r²SCAN predicts that tetragonal Sc5P4Se [I4/m] has an atomic volume of 19 Å^3/atom.
r²SCAN predicts that Nb4Ni4Si7 [I4/mmm] has an atomic volume of 13 Å^3/atom.
r2SCAN+U gives monoclinic LiNi2H3P4O14 [Cc] (remark: the magnetic order is undecided) a largest atomic magnetic moment of 1.74 Bohr magnetons, a magnetization of 0.18 T and a magnetic energy difference ΔE = E_other − EFM (lowest-energy other order) of 0.0 meV per magnetic atom.
r²SCAN gives the (061) surface plane of orthorhombic La2Ni2Cd3 [Cmmm] (spin-restricted) a specific surface energy of 0.8 J/m^2.
r²SCAN predicts that triclinic Ca4HfN4 [P-1] has a computed VBM–CBM gap of 1.6 eV.
r2SCAN+U gives trigonal LiMnVF6 [P321] a piezoelectric charge coefficient d33 along the direction of its maximum of 0.409 pC/N, a piezoelectric coefficient e33 along the direction of its maximum of 0.00 C/m², a maximum effective transverse piezoelectric coefficient e31,f of 0.25 C/m², a hydrostatic piezoelectric charge coefficient of 0.0 pC/N and a largest shear piezoelectric strain constant of 5.0 pC/N.
r²SCAN predicts that hexagonal Y2Ge [P-62m] has a largest atomic magnetic moment of 0.49 Bohr magnetons, a magnetization of 0.30 T, a magnitude of the spin polarisation P at the Fermi energy of 80 % and a magnetic energy difference ΔE = E_other − EFM (lowest-energy other order) of 36 meV per magnetic atom.
r2SCAN+U gives pseudobrookite cobalt dititanate an enthalpy of formation of -2.8 eV per atom.
r²SCAN predicts that the (113) surface of NbNiGe2 [P4/nmm] has a specific surface energy of 1.8 J/m^2.
r²SCAN predicts that Co2TiSi [Fm-3m] has a bulk elastic modulus of 218 GPa.
r²SCAN gives the (110) surface plane of orthorhombic inverse perovskite Sr3SiO a specific surface energy of 0.8 J/m^2.
r²SCAN gives the (112) surface plane of tetragonal Cu2BeGeSe4 [I-42m] a specific surface energy of 0.4 J/m^2.
r2SCAN+rVV10 gives the (110) surface of Te2SO7 [Pmn21] a specific surface energy of 0.5 J/m^2.
r2SCAN+U gives olivine lithium iron arsenate a mass per unit volume of 4.27 g/cm3 and a ΔE vs. competing phases of 7 meV per atom.
r2SCAN+rVV10 gives tetragonal YPt7Si2 [I4/mmm] a total magnetic moment per atom of 0.0 Bohr magnetons per atom.
r²SCAN gives the (0001) surface plane of trigonal MnCo3Ge2 [P-3m1] a specific surface energy of 1.4 J/m^2.
Boltzmann equation in r2SCAN+rVV10 gives SrPbO2 [P21/c] (temperature: 300) a direction-averaged lattice contribution to the thermal conductivity at room temperature from Boltzmann transport theory at the r2SCAN level of 2.02 W m-1 K-1, a r2SCAN+vdW average phonon linewidth-to-frequency ratio at room temperature of 4.6 % and a ratio of coherence conductivity κc to total lattice thermal conductivity κL at room temperature (BTE with the r2SCAN functional) of 16.00 %.
Boltzmann equation in r2SCAN predicts that orthorhombic BaCaSn [Pnma] has a ratio of coherence conductivity κc to total lattice thermal conductivity κL at room temperature (BTE with the r2SCAN functional) of 4.59 %, a κL,max/κL,min at room temperature (r2SCAN, BTE) of 1.19, a worst-direction phonon thermal conductivity kph at room temperature (Boltzmann transport, r2SCAN) of 1.50 W m-1 K-1, a mean relative phonon linewidth at room temperature (BTE, r2SCAN) of 1.39 % and an average κL (r2SCAN, 300 K) of 1.6 W m-1 K-1.
r2SCAN+U gives rhombohedral NaBi2FeO6 [R3] a G of 54 GPa and an elastic modulus (E) of 141 GPa.
r2SCAN+rVV10 gives tetragonal Mg5Te4S [I-4m2] an enthalpy of formation of -1.1 eV per atom.
r²SCAN gives the (001) surface of PrMo2Si2C [P4/mmm] a specific surface energy of 1.6 J/m^2.
r2SCAN+rVV10 gives monoclinic RbNa2YI6 [C2] a bulk elastic modulus of 12 GPa.
GGA-PBEsol gives tetragonal MnFe3Al4 [P4/mmm] (remark: the magnetic order is undecided) a largest atomic magnetic moment of 2.11 Bohr magnetons, a magnetization of 0.04 T, a magnitude of the spin polarisation P at the Fermi energy of 50 % and a magnetic energy difference ΔE = E_other − EFM (lowest-energy other order) of -2 meV per magnetic atom.
r2SCAN+rVV10 predicts that the (116) surface plane of tetragonal Pd7InGa2 [I4/mmm] has a workfunction of 4.8 eV.